First-principles data

PET-MAD-S 1.6 (machine-learned potential) run on Ge2Sn7C3 (Cm) finished: bulk modulus = 50 GPa
PET-MAD-S 1.6 (machine-learned potential) run on RhSbS (Pmn2₁), on the lattice of RhAsS finished: bulk modulus = 227 GPa
GFN1-xTB (tight binding) run on Ti3N (P6322) finished: bulk modulus = 185 GPa
DFT (LDA) run on Ir₂Pt (P3̄m1) finished: bulk modulus = 370 GPa